DFT results

Calculations on a Cl atom (bonded to Cl; accepting an H bond from N) of intact adsorbed Cl2 on a-Si₃N₄ with 4.3 NH₂/nm² and 4.3 NH/nm² (adsorbed at an areal density of 0.86/nm²) with r2SCAN on r2SCAN+rVV10 geometries (remark: one small patch, and a learned potential made the glass; the surface is metastable, as it has a lower form; less sure, as electrons probably drifted into a level that the hole pulls down) yield a Q_Bader of Cl (final state, incl. core-hole charge) of 0.13 e and a screening electrons gained by the adsorbate with the core hole (Bader count, which overstates charge transfer) of 0.43.

Calculations on a Cl atom (bonded to Ta; Cl-Ta 2.27 Å) of intact adsorbed TaCl5 on bare NiSi (010) substrate (Pnma axes, b < a, c) (adsorbed at an areal density of 0.89/nm²) with r2SCAN on r2SCAN+rVV10 geometries (remark: the thin slab distorts; the surface is metastable, as it has a lower form; at best metastable, as a reacted form is lower) yield a ground-state QTAIM charge of Cl of -0.50 e, a Q_Bader of Cl (final state, incl. core-hole charge) of 0.02 e and a screening electrons gained by the adsorbate with the core hole (Bader count, which overstates charge transfer) of 0.77.

Calculations on a Cl atom (bonded to Hf of the surface; accepting an H bond from O) of reacted Si(nPr)Cl3 (split into C3H7Cl2Si (on Hf and O) and Cl (on Hf)) on hydroxylated monoclinic HfO₂(1̄11) surface (2.3 terminal OH/nm², 2.3 bridging OH/nm²) (adsorbed at an areal density of 0.76/nm²) with r2SCAN on r2SCAN+rVV10 geometries (remark: other products may be lower) yield a ground-state QTAIM charge of Cl of -0.69 e, a Q_Bader of Cl (final state, incl. core-hole charge) of 0.04 e and a screening electrons gained by the adsorbate with the core hole (Bader count, which overstates charge transfer) of 0.22.

With r2SCAN on r2SCAN+rVV10 geometries, we obtain for a Cl atom (in Cl5W; bonded to W; Cl-W 2.25 Å; one of 2 alike) of reacted WCl6 (split into Cl5W (on Ir and O) and Cl (on Ir)) on Ir(111) with one fcc-bound O atom per four top-layer Ir atoms (2×2 periodicity) (adsorbed at an areal density of 0.98/nm²) (remark: other products may be lower) a ground-state QTAIM charge of Cl of -0.40 e, a Q_Bader of Cl (final state, incl. core-hole charge) of 0.07 e and a screening electrons gained by the adsorbate with the core hole (Bader count, which overstates charge transfer) of 0.92.

With r2SCAN on r2SCAN+rVV10 geometries, we obtain for a Cl atom (bonded to 3 Ru of the surface) of reacted MoCl5 (split into Cl4Mo (on Ru) and Cl (on Ru)) on Ru(0001) surface with a 1/4 ML p(2×2) oxygen adlayer in hcp hollow sites (adsorbed at an areal density of 0.99/nm²) (remark: other products may be lower) a ground-state QTAIM charge of Cl of -0.41 e, a Q_Bader of Cl (final state, incl. core-hole charge) of 0.01 e and a screening electrons gained by the adsorbate with the core hole (Bader count, which overstates charge transfer) of 0.65.

With r²SCAN, we obtain for the bound Cl–vacancy pair, with the vacancy on the Ta site, in cubic tantalum monocarbide (TaC) [Fm3̄m] (5 Ta and 9 C around the Cl atom, C of the host moved out of lattice position) a q_Bader(Cl) of -0.79 e and a QTAIM atomic basin volume of Cl of 15.7 Å^3.

Calculations on a Cl atom (bonded to B; accepting 2 H bonds from N; one of 3 alike) of intact adsorbed BCl3 on AlN(0001) with NH₂ (θ = 3/4) and NH₃ (θ = 1/4) coadsorbed on separate top-layer Al atoms (adsorbed at an areal density of 1.00/nm²) with r2SCAN on r2SCAN+rVV10 geometries (remark: the slab has an unscreened polarization field) yield a ground-state QTAIM charge of Cl of -0.71 e, a Q_Bader of Cl (final state, incl. core-hole charge) of 0.03 e, a screening electrons gained by the adsorbate with the core hole (Bader count, which overstates charge transfer) of 0.15 and a peak-to-peak variation of the initial-state chlorine 2p3/2 shift among like atoms of 0.21 eV.

Calculations on a Cl atom (bonded to Si, and to Al of the surface) of intact adsorbed SiH2Cl2 on F-terminated amorphous Al₂O₃ (7.2 F nm⁻²) (adsorbed at an areal density of 0.90/nm²) with r2SCAN on r2SCAN+rVV10 geometries (remark: one small patch, and a learned potential made the glass; the surface is metastable, as it has a lower form) yield a ground-state QTAIM charge of Cl of -0.77 e, a Q_Bader of Cl (final state, incl. core-hole charge) of -0.01 e and a screening electrons gained by the adsorbate with the core hole (Bader count, which overstates charge transfer) of 0.10.